First-principles data

Within r2SCAN+rVV10//rev-vdW-DF2, cyclo[C(CHCH3)CHCHCHCH](ads) + O(ads) → cyclo[C(CHCH2)CHCHCHCH](ads) + OH(ads) on Co(0001) (remark: the same calculation in rev-vdW-DF2 missed its lab check) is found to have a reaction barrier referenced to the separately adsorbed reactants of 0.62 eV.
Within HSE06 at r2SCAN's lattice, a complex of C replacing Al and Zn replacing Al in sapphire (Al2O3) (charge 0, C1 symmetry, local vibrational mode: the 3rd highest of 3, mostly of atoms other than the defect's C) (remark: its lab check passed, but had no case like this) is found to have a harmonic vibrational wavenumber of 1082 cm^-1.
Within PBEsol + Kubo-Greenwood, randomly distributed Zr vacancies in zirconium silicide (ZrSi) (Cmcm) (6.2 defects per 100 lattice sites, i.e. 12% of the Zr sublattice, static lattice, directionally averaged) (remark: not checked against measurements) is found to have an electrical resistivity in the T → 0 limit of 186 μΩ-cm and a residual resistivity per unit defect concentration of 30 μΩ cm per % of sites.
Cl located at the Σ5 (001) twist grain boundary of fcc Cu (one solute per 0.64 nm² of boundary area) was studied in GGA-PBEsol (remark: only its sign in r2SCAN was checked against measurements), where its Rice-Wang change in work of separation per solute atom, solute left in its as-cleaved position (negative if embrittling) equals -2.55 eV.
Li2Sr3 (P42/mnm) (r2SCAN structure) was studied in PBEsol + Boltzmann transport with a constant relaxation time (remark: the same calculation in r2SCAN missed its lab check on Hall coefficients for a constant mean free path; the structure isn't fully relaxed; the mean Hall coefficient's sign depends on the scattering that is assumed), where its 295 K ordinary Hall coeff. (low field, B along a, − for electrons, + for holes) equals 8.22 ×10⁻¹⁰ m³/C, its ordinary weak-field Hall coefficient at 295 K with the field along the c axis (negative for electron-like carriers) equals -14.0 ×10⁻¹⁰ m³/C and its orientation-averaged normal Hall coefficient at 295 K (low field, negative for n-type conduction) equals 0.812 ×10⁻¹⁰ m³/C.
Within HSE06 on r2SCAN geometries, an O atom (bonded to 2 In, 1 Ga and 1 Zn; 3.93 Å from the defect) at interstitial H (charge -1; as a hydroxyl; nearest metals Ga at 2.4 Å, In at 2.5 Å, Ga at 2.8 Å, Ga at 2.9 Å and In at 3.0 Å) in amorphous mixed oxide of indium, gallium and zinc in the atomic proportions 1:2:1 (remark: such values missed their lab check; a learned potential made the glass; it may ionize in a larger cell; metals trap two of the electrons, and in HSE06 such forms are almost never as stable as charge +1; includes a lasting rearrangement of the glass) is found to have a C_Q(¹⁷O) of 3.72 MHz.
Within r2SCAN+rVV10, the reaction Si-O + HF → Si-F + H-O of one molecule with one Si-O bond in fluorosilicate glass (SiOF) with 7% F (modelled as Si36F8O68) (at one 1.62 Å bond picked as typical, with the attacked Si bonded to 4 O, and the leaving O to 2 Si at an angle of 150° to the bond, before the molecule comes) (remark: the glass is a bond-switching model) is found to have a Bader charge on Si at the site of attack of 3.28 e and a QTAIM charge of the leaving O atom of -1.64 e.
Within optB88-vdW//rev-vdW-DF2, SiHN(CH3)2 on the (111) surface of molybdenum (remark: the same calculation in rev-vdW-DF2 missed its lab check) is found to have an E_form using CH4, NH3, SiH4 and H2 gases as references of -1.15 eV.
A complex of a substitutional Zn dopant and a substitutional Zn dopant in diamond cubic Si (charge -1, spin 1/2, about C2h symmetry, nucleus: Si with 4 Si at 2.34 to 2.36 Å, 3.8 Å from the atom with the most spin, mean of 4 alike) was studied in DD-PBE0 on HSE06 geometries (remark: probably depends on the cell's size), where its Voronoi atomic spin population ρ equals 0.011 electrons.
Within HSE, Zr on Sb's site in rhombohedral Sb2Te3 (R-3m) (with the pure elements as reservoirs) (remark: an unsure finite-size correction; a hybrid suits this metal reservoir poorly; not checked against measurements) is found to have a formation energy with the Fermi level at midgap of -2.32 eV, a preferred defect charge q with the electron chemical potential at mid-gap of 1 e and a formation energy (charge +1, Fermi level at VBM) of -2.53 eV.
the gas-phase reaction InH3 → InH + H2 was studied in transition-state theory on PBE0-D3(BJ) (remark: not checked against measurements), where its log10 k_uni (s⁻¹) in the high-pressure limit at 200 °C equals -9.7, its log10 k_uni (s⁻¹) in the high-pressure limit at 300 °C equals -5.5 and its log10 k_uni (s⁻¹) in the high-pressure limit at 400 °C equals -2.6.
conversion of the ring species cyclo[CH2CH2CH2CHCH]* to cyclo[CH2CH2CHCHCH]* with release of H* onto Ru(0001) was studied in RPBE//rev-vdW-DF2 (remark: not checked against measurements), where its surface reaction energy ΔE, each adsorbate in its own cell equals -0.15 eV.